DFT results

According to DFT-r2SCAN, LaNb<sub>3</sub>O<sub>9</sub> [Pnma] has a crystallographic density D<sub>x</sub> of 5.88 g/cc, an E<sub>compound</sub> − E<sub>competing</sub> phases of 0 meV/atom and a cohesion energy of 6.89 eV atom⁻¹. At the HSEsol level, LaBiAl<sub>2</sub>O<sub>6</sub> [R3] shows a calculated minimum direct energy gap of 4.75 eV, a calculated E<sub>g</sub>^SOC of 4.01 eV, a crystallographic density D<sub>x</sub> of 7.77 g/cc and an E<sub>compound</sub> − E<sub>competing</sub> phases of 26 meV/atom.